Within PBE0-D3(BJ)//ωB97X-D3(BJ), the gas-phase dissociation Hhfac → CF3C(O)CHC(CF2)OH + F (parent molecule: hexafluoroacetylacetone (enol)) (remark: not checked against measurements) is found to have a bond strength (BDE, 0 K) of 4.59 eV.
Within r²SCAN on HSE06 geometries, hydrogen in an interstitial position in sinoite (Si2N2O) (charge 0, spin 1/2, about Cs symmetry, nucleus: N with 3 Si at 1.72 to 1.73 Å, 2.55 Å from the atom with the most spin, mean of 2 alike) (remark: this charge is never the stable one; in a test radical the isotropic part was over 25% off the all-electron value) is found to have a ¹⁴N Fermi contact hyperfine constant of 7.32 MHz and a ¹⁴N anisotropic hyperfine constant b (A∥ = a + 2b) of 2.25 MHz.
Within HSE06 hybrid DFT, the zinc vacancy in wurtzite ZnO (space group P63mc) (charge +1, spin 3/2, about C3v symmetry, nucleus: Zn with 4 O at 1.94 to 2.01 Å, 2.01 Å from the atom with the most spin, mean of 3 alike) (remark: the isotropic part lacks core polarization) is found to have an isotropic part of the zinc-67 hyperfine coupling of -6.39 MHz and a Zn-67 anisotropic HFCC A_dip (A∥ = A_iso + 2A_dip) of 0.76 MHz.
Within PBE0-D3(BJ)//ωB97X-D3(BJ), gaseous MoMe(CO) (name: carbonyl(methyl)molybdenum) (remark: the doublet is spin-contaminated, so the true gap may differ much) is found to have a ΔEel(S = 5/2 → S = 1/2) of 0.60 eV.
Within r2SCAN meta-GGA, an O atom (bonded to 2 In and 2 Zn; 2.68 Å from the defect) at an O vacancy (charge +2; the missing O was bonded to 2 In and 1 Ga; nearest metals In at 2.3 Å, In at 2.3 Å, Ga at 2.4 Å, Zn at 2.6 Å and Zn at 3.4 Å) in amorphous 4:2:3 indium-gallium-zinc oxide (remark: not checked against measurements; a learned potential made the glass; without the cell's charged background, about 0.2 eV higher per unit of positive charge; with the core hole its sign may differ) is found to have an O 1s binding energy shift in the initial-state approximation, relative to the O mean in the pristine film of 0.44 eV and a defect-induced initial-state shift in the O 1s binding energy of the same atom of 0.50 eV.
Substitutional gallium on the indium site neighboring the oxygen vacancy in bixbyite In2O3 (space group Ia-3) (charge +2, on the In site with 6 O at 2.13 to 2.23 Å, atom: Ga with 5 O at 1.88 to 2.09 Å, part of the defect) was studied in PBEsol ΔSCF on r²SCAN geometries (remark: such values missed their lab check, which had only other elements), where its Ga 2p core-level shift with respect to Ga_In in the 0 charge state equals 0.78 eV.
A random distribution of cobalt vacancies in cubic CoSi (space group P213) (3.1 defects per 100 lattice sites, i.e. 6% of the Co sublattice) was studied in DFT (PBEsol), where its r.m.s. atomic displacement √⟨u²⟩ relative to the lattice sites equals 0.04 Å and its largest principal strain against the perfect crystal at equal volume (in any cell, uncertain by up to 2 points) equals 0.1 %.
the gas-phase ion-pair formation e⁻ + GaH2Br → GaHBr⁺ + H⁻ + e⁻ was studied in r²SCAN-D4//ωB97X-D3(BJ) (remark: not checked against measurements), where its thermodynamic threshold energy at 0 K equals 10.01 eV.